Task: estimate the r²SCAN with semicore states result for an O atom (bonded to 2 In and 1 Zn at 1.98 to 2.13 Å) in amorphous multicomponent oxide with In, Ga and Zn cations in a mole ratio of 4:1:1 (defect-free, quenched sample 5) (remark: such values missed their lab check; a learned potential made the glass).
Answer: quadrupole coupling C_Q of ¹⁷O 2.98 MHz

Q: What does r2SCAN give for In substituting for Hf complexed with a vacant O site (In_Hf–Va_O) in monoclinic HfO2 (P2_1/c) (charge -3, on the O site with 3 Hf at 2.04 to 2.14 Å) (remark: the vacancy's electrons may be shared out unevenly)?
A: The Bader charge of Hf (one atom 4.3 Å from the defect's centre) is 2.65 e.

Q: What does transition-state theory on RPBE//r²SCAN+rVV10 give for the reaction Zn(CH3)2(g) → ZnCH3* + CH3* (dissociative adsorption) at two atoms of one trimer (bare As and bare As) on GaAs (111)B (clean, 2x2 reconstruction) (1.66 nm² cell) (remark: r2SCAN+rVV10 missed its lab check on barriers)?
A: The log10 of the rate of crossing the barrier in s⁻¹ (from the gas at 1 Torr, per free site, 400 °C) is -11.1, the log10 of the rate of crossing the barrier in s⁻¹ (from the gas at 1 Torr, per free site, 550 °C) is -8.8 and the log10 of the rate of crossing the barrier in s⁻¹ (from the gas at 1 Torr, per free site, 700 °C) is -7.1.

Q: What does r²SCAN ΔSCF on HSE06 geometries give for a Ge atom (bonded to 3 Si at 2.42 to 2.49 Å; 2.0 Å from the defect's centre; 0.8 Å into the Si0.5Ge0.5 from the interface) at a Si vacancy (charge -1; spin moment 1 μB; 2.1 Å into the Si0.5Ge0.5 from the interface) in a stack of commensurately grown Si0.5Ge0.5 on the (001) surface of silicon (remark: atoms' shifts narrowly missed their lab check; one small model of the interface; the mean of any spin-split line)?
A: The core-level Ge 2p binding-energy shift (relative to the mean line inside the Si0.5Ge0.5 without the defect) is -0.90 eV.

Task: estimate the CCSD(T)//ωB97X-D3(BJ) result for gaseous N2H (name: diazenyl radical) (remark: not checked against measurements; the neutral has a lower form; this method's vertical and adiabatic electronic energies are in an impossible order, so at least one is poor).
Answer: adiabatic electron affinity (the anion is in loosely held pieces) 1.17 eV

Q: What does r²SCAN+rVV10 give for freestanding 1T-PtSe2 monolayer with one S adatom (remark: depends on the cell's size; not checked against measurements)?
A: The formation energy when neutral (from α-S) is 0.53 eV.

Task: estimate the PBEsol result for a 4-atom Ni cluster on bare wurtzite ZnO(10-10) (lowest form found, unreacted with the surface) (remark: the same calculation in r2SCAN+rVV10 missed its lab check; the intact adatom is only metastable; the flat form isn't level).
Answer: binding energy per atom against isolated adatoms (positive if bound) 0.87 eV

Task: estimate the ωB97M-V/C-PCM//B3LYP-D4 result for the aqueous cleavage of the Si-N bond of Si(NH2)(OH)2-N(SiH3)2 (a cluster model of silicon nitride) by HO2⁻ (keeping its O-O bond) (3 further explicit waters, etchant at 1 mol/L, associative path) (remark: this method missed its lab check; the change with temperature is unreliable; ωB97M-V's Si-N barriers are far below those from measured etch rates).
Answer: log10 of the Eyring rate per bond in s⁻¹ (80 °C, 1 mol/L of etchant) 2.7

Q: What does HSE06-D3(BJ)//r²SCAN+rVV10 with a CCSD(T) cluster correction give for the reaction O-B(OMe)2* + H2O → O-B(OH)(OMe)* + MeOH (co-reactant's ligand exchange; following O-H* + B(OMe)3 → O-B(OMe)2* + MeOH; the grafted B is bonded to one O of the surface) on hydroxylated α-cristobalite SiO2(101) (single silanols, 4.9 OH/nm²) (1.63 nm² cell) (remark: not checked against measurements)?
A: The adsorption energy before reaction (negative if bound) is -0.74 eV, the reaction energy (from the separated reactants to the separated products) is 0.34 eV, the reaction energy (from the separated reactants to the adsorbed products, before desorption) is -0.40 eV and the desorption energy of the gaseous product is 0.75 eV.

Task: estimate the PBEsol result for layered perovskite Sr5Ti4O13 (Ruddlesden-Popper type) with Sn occupying 2 of the Ti sites in every 2 formula units (lowest arrangement found, stress-free, space group Cc, the ideal Ruddlesden-Popper cell's axes a ≤ b) (remark: not checked against measurements).
Answer: lattice constant a 3.918 Å, lattice constant b 3.918 Å, lattice constant c 36.190 Å, volume per formula unit 277.79 Å³, mean bond angle at the anions that join octahedra 169.9 degrees and largest deviation of a cell angle from 90° 0.1 degrees

Task: estimate the r2SCAN result for C_i near SiO2/4H-SiC on the polar (0001) and (0001̄) faces (model 3) (0.6 Å into the amorphous SiO2 from interface 2, the C face, (000-1), of 4H-SiC against SiO2, bonded to 1 C + 1 O at charge +2, bonded to 1 C + 1 H + 2 Si at charge -2) (remark: one site in one model; includes a wider rearrangement of the stack; the defect moves or rebonds away from this site; the same calculation in HSE06 missed its lab check).
Answer: transition level above valence band of 4H-SiC (0/-1) 2.26 eV

Task: estimate the HSE06 result for Mg substituting for Si complexed with P substituting for C (Mg_Si–P_C) in 4H-SiC (4H polytype, charge +1, spin 1, on the quasi-cubic site of C and the quasi-cubic site of Si, about Cs symmetry, nucleus: C with 3 Si at 1.85 to 1.89 Å and 1 Mg at 2.11 Å, with the most spin, mean of 2 alike).
Answer: principal ¹³C hyperfine value (smallest in size) 0.53 MHz, principal ¹³C hyperfine value (middle in size) -1.08 MHz, principal ¹³C hyperfine value (largest in size) 79.0 MHz and core-polarization part of the isotropic ¹³C hyperfine coupling -31.2 MHz